Simulation summary

Cr2Ni9Ga [P4/mmm]
functional: r²SCAN
on-site magnetic moment m_Cr: 2.50 μB

RhCo [Pmma]
functional: r²SCAN
on-site magnetic moment m_Co: 2.18 μB
on-site magnetic moment m_Rh: 0.91 μB

Zn₂Ca₃Sr₄ [C2/m]
functional: r²SCAN
on-site magnetic moment m_Zn: 0.15 μB

EuCrAmSnO6 [F-43m]
functional: r2SCAN+U
on-site magnetic moment m_Eu: 6.58 μB
on-site magnetic moment m_Cr: -2.36 μB
on-site magnetic moment m_Am: 6.09 μB
on-site magnetic moment m_O: -0.04 μB

Pd₃Eu₂Si [R3̄m]
functional: r²SCAN
on-site magnetic moment m_Eu: 6.83 μB
on-site magnetic moment m_Si: -0.04 μB

Ag2CuMnF8 [I-4m2]
functional: r2SCAN+U
on-site magnetic moment m_Cu: 0.10 μB
on-site magnetic moment m_Mn: 3.25 μB

HfMnFe4 [F-43m]
functional: r²SCAN
on-site magnetic moment m_Hf: -0.56 μB
on-site magnetic moment m_Mn: 3.61 μB
on-site magnetic moment m_Fe: 2.37 μB

EuNb8O14 [Pbam]
functional: r²SCAN
on-site magnetic moment m_Eu: 6.72 μB

PuLi₂Na₃O₆ [C2/m]
functional: r²SCAN
on-site magnetic moment m_Pu: 1.17 μB

ThMnCsS₃ [Cmcm]
functional: r2SCAN+rVV10
on-site magnetic moment m_Mn: 3.70 μB
on-site magnetic moment m_Th: -0.07 μB

V₁₁NiO₁₈ [P1]
functional: r2SCAN+U
on-site magnetic moment m_Ni: -1.63 μB

TaNiSr₄O₈ [Cmmm]
functional: r2SCAN+U
on-site magnetic moment m_Ni: 1.12 μB

InPuOTe2 [P4/nmm]
functional: r2SCAN+rVV10
on-site magnetic moment m_Pu: 4.15 μB
on-site magnetic moment m_O: -0.05 μB

TcGd₆O₁₂ [R3̄]
functional: r²SCAN
on-site magnetic moment m_Tc: 0.57 μB

ReCl₆ [R3̄]
functional: r2SCAN+rVV10
on-site magnetic moment m_Re: 0.67 μB

Ni₃CoFe₂ [Cmmm]
functional: r²SCAN
on-site magnetic moment m_Fe: 3.05 μB
on-site magnetic moment m_Co: 1.92 μB